## Fe₂BaB₂ in I4/mmm, No. 139
r2SCAN results
remark: the magnetic order is undecided
maximum atomic magnetic moment μ_max: 1.30 μ_B
volume magnetization μ0M: 0.00 T
magnitude of the spin polarization at the Fermi level: 0.00 %
energy by which FM order is favored over the best competing order: -0.8 meV per magnetic atom

## Ag11Hg6InGe6S24 in P1
r²SCANh results
computed bandgap energy: 1.40 eV

## Cs₄Rb₈Cu₁₂SbO₃₂As₇ in R3m, No. 160
r2SCAN results
crystallographic density Dx: 4.44 g/cm3
decomposition energy (negative if stable): 43 meV per atom
E_coh per atom: 4.02 eV atom⁻¹

## hexachlorobenzene (C₆Cl₆), B(C)
the study of a defect (r²SCAN+rVV10, along one configuration coordinate) results
acceptor emission bandwidth at RT: 0.32 eV
Huang-Rhys factor of the defect: 1.3

## Zr₃Y₂CsN₆ in P3̄m1, No. 164
r²SCAN+rVV10 results
volume: 14.5 Å3/atom

## VMnP in Pnma, (210) surface
r2SCAN results
electron work function: 4.45 eV

## La₄KSiTe₄ in R3̄m, No. 166
r2SCAN results
bulk modulus B0: 40 GPa

## TaLaON₂ in Pna2₁, No. 33
r2SCAN results
shear modulus: 111 GPa
Young modulus: 280 GPa

## Zr₃Y₅N₈ in R3̄m, No. 166, (011̄2) slab
r2SCAN results
specific surface energy: 1.32 J m⁻²

## AlRhMg in Imm2, No. 44
PBEsol results
crystallographic density Dx: 5.55 g/cm3
decomposition energy (negative if stable): 133 meV per atom
total density of states (TDOS) at EF: 0.36 per eV per atom

## YNdB₂N₄ in C2, No. 5
r2SCAN results
formation energy: -1.58 eV atom⁻¹

## ZnCu₇Ni₄ in P6₃, No. 173, (0001) slab
RPBE results
hydrogen adsorption energy calculated with the RPBE functional: -0.13 eV